| compound | case | theory | remark | result |
|---|---|---|---|---|
| Cl on the Si site at the (114)[11̄0] symmetric tilt grain boundary in C11b MoSi₂ | 1 solute atom per 0.81 nm² | RPBE | not checked against measurements; the fracture surfaces are metastable | Rice-Wang change in the work of separation per solute atom (negative if embrittling) (solute at its most stable site on either fracture surface) -4.18 eV |
| phosphorus substituted for titanium at the (011) twin boundary in C54-structured TiSi₂ | Γ = 1/1.13 atoms/nm², orthorhombic axes labelled so that a < b < c | RPBE | not checked against measurements; the fracture surfaces are metastable | Rice-Wang change in the work of separation per solute atom (negative if embrittling) (solute at its most stable site on either fracture surface) -2.59 eV |
| F at the coincidence interface of Mo(110) with Ta-terminated WC-type TaN(0001) | one solute atom per 1.05 nm², matched at 15:14 surface cells, rotated by 0.4°, TaN strained by 1.4% and -0.7% | RPBE | the same calculation in r2SCAN missed its lab check; an idealized interface, with no sites tried inside the TaN | Rice-Wang change in the work of separation per solute atom (negative if embrittling) (solute on the TaN fracture surface) -4.50 eV |
| Al at the coincidence interface of Ir(111) with Si-terminated 3C-SiC(111) | one solute atom per 0.77 nm², matched at 4:3 surface cells, rotated by 30°, SiC strained by 1.9% and 1.9% | DFT (PBEsol) | the same calculation in r2SCAN missed its lab check; an idealized interface, with no sites tried inside the SiC; the conductor would break within itself first | Rice-Wang change in the work of separation per solute atom (negative if embrittling) (solute on the Ir fracture surface) -0.04 eV |
| S at the Σ9 symmetric tilt grain boundary with [11̄0] tilt axis and (221) habit plane in fcc Cu | 1 solute atom per 0.77 nm² | RPBE | only its sign in r2SCAN was checked against measurements | Rice-Wang change in the work of separation per solute atom (negative if embrittling) (solute at its most stable site on either fracture surface) -1.55 eV |
| C substitution for Si at the (111) TB in MnP-type NiSi | 1 solute atom per 1.14 nm² | DFT (PBEsol) | not checked against measurements; the cut leaves faces that lie above the crystal's plain ones | Rice-Wang change in the work of separation per solute atom (negative if embrittling) (solute left where the cleavage finds it) 0.13 eV |
| hcp-Ru STGB (101̄2)[12̄10] with W solute | 1 solute atom per 0.69 nm² | r2SCAN meta-GGA | only its sign was checked against measurements | Rice-Wang change in the work of separation per solute atom (negative if embrittling) (solute at its most stable site on either fracture surface) -0.17 eV; change in the work of separation per area (solute at its most stable site on either fracture surface) -0.04 J/m² |
| Si segregated at the Σ9 (114)[11̄0] symmetric tilt grain boundary in bcc W | 1 solute atom per 0.85 nm² | r2SCAN meta-GGA | only its sign was checked against measurements | Rice-Wang change in the work of separation per solute atom (negative if embrittling) (solute left where the cleavage finds it) -1.06 eV; change in the work of separation per area (solute left where the cleavage finds it) -0.20 J/m² |
| Cu-for-Sc substitution at the CSL interface of Al₃Sc(111) and Ti-terminated TiN(111) | 1 solute per 0.87 nm², 1:4 surface unit cell match, twist angle 0°, TiN strain -3.4% and -3.4% | DFT (PBEsol) | the same calculation in r2SCAN missed its lab check; an idealized interface, with no sites tried inside the TiN; the conductor would break within itself first | Rice-Wang change in the work of separation per solute atom (negative if embrittling) (solute on the Al3Sc fracture surface) 0.67 eV |
| Si on the Ni site at the coincidence interface between NiAl(110) and O-terminated α-quartz SiO₂(0001) | 1 solute per 1.74 nm², 15:8 surface unit cell match, twist angle 30°, SiO₂ strain 2.9% and 0.8% | r2SCAN meta-GGA | this method missed its lab check; an idealized interface, with no sites tried inside the SiO2; the partner has distorted; the conductor would break within itself first; the fracture surfaces are metastable; the bare oxygen-rich face may have a lower form | Rice-Wang change in the work of separation per solute atom (negative if embrittling) (solute on the NiAl fracture surface) -0.06 eV; change in the work of separation per area (solute on the NiAl fracture surface) -0.01 J/m² |
| Al at the coincidence interface of Ru(0001) with Al-terminated α-Al2O3(0001) | 1 solute per 0.76 nm², 3:1 surface unit cell match, twist angle 30°, Al₂O₃ strain -1.6% and -1.6% | r2SCAN meta-GGA | this method missed its lab check; an idealized interface, with no sites tried inside the Al2O3; the cell's two interfaces act on each other across the thin layer | Rice-Wang change in the work of separation per solute atom (negative if embrittling) (solute on the Ru fracture surface) -0.41 eV; change in the work of separation per area (solute on the Ru fracture surface) -0.09 J/m² |
| S substituting for Cu at the metastable form of the coincidence interface of Al-terminated θ-CuAl2(001) with N-terminated WC-type TaN(0001) | 1 solute per 1.08 nm², 3:15 surface unit cell match, twist angle 15°, TaN strain 0.1% and -3.7% | RPBE | the same calculation in r2SCAN missed its lab check; an idealized interface, with no sites tried inside the TaN; the clean interface may be only metastable; a lower structure may exist; the fracture surfaces are metastable; a lower, rearranged form isn't counted; the conductor would break within itself first | Rice-Wang change in the work of separation per solute atom (negative if embrittling) (solute on the CuAl2 fracture surface) -1.03 eV |
| S in place of Ni at the Σ = 5 (210) symmetric tilt grain boundary (tilt axis [001]) in fluorite NiSi₂ | 1 solute atom per 1.30 nm² | DFT (PBEsol) | not checked against measurements; the cut leaves faces that lie above the crystal's plain ones | Rice-Wang change in the work of separation per solute atom (negative if embrittling) (solute at its most stable site on either fracture surface) -2.28 eV |
| tantalum at the coincidence-lattice interface between the (0001) face of Ru and the (001) face of TiN | 1 solute per 1.01 nm², 16:11 surface unit cell match, twist angle 4.3°, TiN strain 3.1% and -0.2% | DFT (PBEsol) | the same calculation in r2SCAN missed its lab check; an idealized interface, with no sites tried inside the TiN | Rice-Wang change in the work of separation per solute atom (negative if embrittling) (solute on the Ru fracture surface) 0.26 eV |
| Cu segregated at the Σ9 (114)[11̄0] symmetric tilt grain boundary in bcc Mo | 1 solute atom per 0.84 nm² | DFT (PBEsol) | only its sign in r2SCAN was checked against measurements | Rice-Wang change in the work of separation per solute atom (negative if embrittling) (solute left where the cleavage finds it) -0.50 eV |
| Sc at the Σ5 (210)[001] symmetric tilt grain boundary in fcc Ir | one solute atom per 0.83 nm² | r2SCAN meta-GGA | only its sign was checked against measurements; the fracture surfaces are metastable | Rice-Wang change in the work of separation per solute atom (negative if embrittling) (solute at its most stable site on either fracture surface) -0.65 eV; change in the work of separation per area (solute at its most stable site on either fracture surface) -0.13 J/m² |
| Co at the Cu/rock-salt TaN coincidence interface (Cu(111) ∥ TaN(111), Ta-terminated) | 1 solute per 0.72 nm², 13:9 surface unit cell match, twist angle 13.9°, TaN strain -2.3% and -2.3% | DFT (PBEsol) | the same calculation in r2SCAN missed its lab check; an idealized interface, with no sites tried inside the TaN; the partner has distorted; the conductor would break within itself first | Rice-Wang change in the work of separation per solute atom (negative if embrittling) (solute on the TaN fracture surface) 0.10 eV |
| titanium at the coincidence-lattice interface of rhodium (111) with the aluminum-terminated (0001) face of α-phase Al₂O₃ | 1 solute per 0.75 nm², 3:1 surface unit cell match, twist angle 30°, Al₂O₃ strain -2.2% and -2.2% | DFT (PBEsol) | the same calculation in r2SCAN missed its lab check; an idealized interface, with no sites tried inside the Al2O3; the cell's two interfaces act on each other across the thin layer | Rice-Wang change in the work of separation per solute atom (negative if embrittling) (solute on the Rh fracture surface) -0.04 eV |
| C on the Si site at the (114)[11̄0] symmetric tilt grain boundary in C11b WSi₂ | 1 solute atom per 0.82 nm² | r2SCAN meta-GGA | not checked against measurements | Rice-Wang change in the work of separation per solute atom (negative if embrittling) (solute left where the cleavage finds it) 0.75 eV; change in the work of separation per area (solute left where the cleavage finds it) 0.15 J/m²; free-surface segregation energy from a substitutional site in bulk WSi2 (negative if bound) (solute left where the cleavage finds it) -1.78 eV |
| interstitial O in the coincidence interface between N-terminated WC-type TaN(0001) and Si-terminated CoSi₂(111) | 1 solute per 0.86 nm², 7:12 surface unit cell match, twist angle 10.9°, TaN strain -2.2% and -2.2% | DFT (PBEsol) | the same calculation in r2SCAN missed its lab check; an idealized interface, with no sites tried inside the TaN; a lower structure may exist; the clean interface may be only metastable; the fracture surfaces are metastable; a lower, rearranged form isn't counted; the conductor would break within itself first | Rice-Wang change in the work of separation per solute atom (negative if embrittling) (solute on the CoSi2 fracture surface) -0.35 eV |
| Ag at the coincidence interface of Cu(111) with two sheets of graphene | one solute atom per 0.66 nm², matched at 12:13 surface cells, rotated by 16.1°, graphene strained by -1.5% and -1.5% | r2SCAN+rVV10 | the same calculation in r2SCAN missed its lab check; an idealized interface, with no sites tried inside the graphene | Rice-Wang change in the work of separation per solute atom (negative if embrittling) (solute on the Cu fracture surface) -0.02 eV; change in the work of separation per area (solute on the Cu fracture surface) 0.00 J/m² |
| aluminum substituted for silicon at the Σ11 (113)[11̄0] symmetrical tilt grain boundary in fluorite-structured CoSi₂ | 1 solute atom per 0.94 nm² | DFT (PBEsol) | not checked against measurements; the fracture surfaces are metastable | Rice-Wang change in the work of separation per solute atom (negative if embrittling) (solute at its most stable site on either fracture surface) 0.16 eV |
| interstitial N at the coincidence interface of Al-terminated θ-CuAl2(001) with Ti(0001) | one solute atom per 1.08 nm², matched at 3:15 surface cells, rotated by 15°, Ti strained by 0.1% and -3.6% | r2SCAN meta-GGA | this method missed its lab check; an idealized interface, with no sites tried inside the Ti; the partner has distorted; the host has moments that may be an artifact; the interface was relaxed in a higher electronic state; may not be fully relaxed; the conductor would break within itself first | Rice-Wang change in the work of separation per solute atom (negative if embrittling) (solute on the Ti fracture surface) -0.38 eV; change in the work of separation per area (solute on the Ti fracture surface) -0.06 J/m² |
| N at the coherent interface of Rh(111) with Ru(0001) | one solute atom per 0.75 nm², matched at 1:1 surface cells, rotated by 0°, Ru strained by -0.6% and -0.6% | r2SCAN meta-GGA | this method missed its lab check; an idealized interface, with no sites tried inside the Ru; the host has moments that may be an artifact; the conductor would break within itself first | Rice-Wang change in the work of separation per solute atom (negative if embrittling) (solute on the Ru fracture surface) -2.79 eV; change in the work of separation per area (solute on the Ru fracture surface) -0.60 J/m² |
| S-for-Sc substitution at the Σ3 (112)[11̄0] STGB of L1_2 Al₃Sc | 1 solute atom per 1.64 nm² | r2SCAN meta-GGA | not checked against measurements; the host has moments that may be an artifact; the cut leaves faces that lie above the crystal's plain ones | Rice-Wang change in the work of separation per solute atom (negative if embrittling) (solute at its most stable site on either fracture surface) -1.78 eV; change in the work of separation per area (solute at its most stable site on either fracture surface) -0.17 J/m²; free-surface segregation energy from a substitutional site in bulk Al3Sc (negative if bound) (solute at its most stable site on either fracture surface) -3.76 eV |
| S at the Mo/β-Si₃N₄ coincidence phase boundary, (110) plane of Mo against (0001) plane of β-Si₃N₄ | 1 solute per 1.05 nm², 15:2 surface unit cell match, twist angle 19.5°, Si₃N₄ strain 3.6% and 1.5% | r2SCAN meta-GGA | this method missed its lab check; an idealized interface, with no sites tried inside the Si3N4; the fracture surfaces are metastable; includes a transfer of charge that parted faces wouldn't have | Rice-Wang change in the work of separation per solute atom (negative if embrittling) (solute on the Si3N4 fracture surface) -0.40 eV; change in the work of separation per area (solute on the Si3N4 fracture surface) -0.06 J/m² |
| interstitial O at the Σ7 (321)[-111] symmetric tilt grain boundary in CsCl-type RuAl | 1 solute atom per 1.00 nm² | RPBE | not checked against measurements | Rice-Wang change in the work of separation per solute atom (negative if embrittling) (solute left where the cleavage finds it) -1.29 eV |
| S substituting for Cu at the metastable form of the Σ5 (310)[001] symmetric tilt grain boundary in θ-CuAl2 | one solute atom per 0.91 nm² | RPBE | not checked against measurements | Rice-Wang change in the work of separation per solute atom (negative if embrittling) (solute left where the cleavage finds it) -0.70 eV |
| Zr at the Σ5 (001) twist GB in fcc Rh | 1 solute atom per 0.72 nm² | r2SCAN meta-GGA | only its sign was checked against measurements | Rice-Wang change in the work of separation per solute atom (negative if embrittling) (solute at its most stable site on either fracture surface) 0.11 eV; change in the work of separation per area (solute at its most stable site on either fracture surface) 0.02 J/m² |
| interstitial N at the coincidence interface of C54 TiSi2(001) with Ta-terminated WC-type TaN(0001) | one solute atom per 1.38 nm², matched at 7:19 surface cells, rotated by 4.2°, TaN strained by -1.2% and -1.8%, with a the shortest axis and c the longest | RPBE | the same calculation in r2SCAN missed its lab check; an idealized interface, with no sites tried inside the TaN; the conductor would break within itself first | Rice-Wang change in the work of separation per solute atom (negative if embrittling) (solute on the TiSi2 fracture surface) -0.20 eV |
| Σ3 [11̄0](112) symmetric tilt grain boundary in RhAl of CsCl type, doped with F on an interstitial site | 1 solute atom per 0.87 nm² | DFT (PBEsol) | not checked against measurements | Rice-Wang change in the work of separation per solute atom (negative if embrittling) (solute at its most stable site on either fracture surface) -3.60 eV |
| Mn at the coincidence interface of Cu(111) with Si-terminated 3C-SiC(111) | one solute atom per 0.72 nm², matched at 13:9 surface cells, rotated by 13.9°, SiC strained by -1.4% and -1.4% | r2SCAN meta-GGA | this method missed its lab check; an idealized interface, with no sites tried inside the SiC; may not be fully relaxed; the conductor would break within itself first | Rice-Wang change in the work of separation per solute atom (negative if embrittling) (solute on the Cu fracture surface) 0.19 eV; change in the work of separation per area (solute on the Cu fracture surface) 0.04 J/m² |